ordered SnS$_{0.5}$Se$_{0.5}$ in #123 / DFT (LDA) / frequency of the lowest Γ-point optical mode (negative values denote imaginary frequencies) -57.89 cm-1
ordered Ga$_{0.5}$Al$_{0.5}$N in #156, uniaxially strained by +1.5% along [0001] / DFT-PBE / lattice parameter a 3.164 Å / c lattice constant 20.87 Å / ρ$_{calc}$ 4.579 g/cm3 / mean nearest-neighbor separation 1.932 Å / smallest first-neighbour distance of gallium 1.951 Å / distance from Ga to its farthest first-shell neighbor 2.002 Å
TiVCN in #160, in the unit cell of TiNbCN / DFT-PBEsol / mean nearest-neighbor separation 2.150 Å / mean distance d$_{avg}$ of the 6 nearest atoms from the V site 2.154 Å
AgLiO in #123 / DFT-r2SCAN / volume 12 Å3/atom
Y$_2$Al$_5$BN$_8$ in #156, at p = 6 GPa / DFT-PBE / volume 11 Å3/atom
GeSi2O6 in C2, +2% biaxial strain in the (001) plane / DFT-PBEsol / lattice parameter a 8.830 Å / b-axis lattice constant 5.020 Å / c lattice constant 5.481 Å / ρ$_{calc}$ 3.073 g/cm3 / mean nearest-neighbor separation 1.650 Å / smallest first-neighbour distance of oxygen 1.633 Å
zinc-blende ZnS / revTPSS (remark: doubtful: it includes the strain energy of another functional's geometry) / formation enthalpy -0.7 eV per atom; vs expt.: formation enthalpy -206 kJ/mol (sphalerite, 298 K)
InMnO$_3$ in #194, in the unit cell of InCoO$_3$ / DFT-PBEsol / theoretical band gap 0.0 eV
SiC in #156 / GFN1-xTB (tight binding) / theoretical E$_g$ (direct) 2.930 eV; vs expt.: SiC (3C, F-43m): smallest direct gap 6.0 eV (298 K)
ordered NiGe$_{0.5}$Si$_{0.5}$ in #4 / PET-OMat-S (machine-learned potential) / volume 12 Å3/atom
Hf$_2$Ge in #140, under biaxial strain of +3% in the (100) plane / DFT-r2SCAN (remark: doubtful) / E(ε) − E(0) 30.28 meV atom⁻¹
eta-Cu$_2$In, at p = 6 GPa / MS2 / volume 14 Å3/atom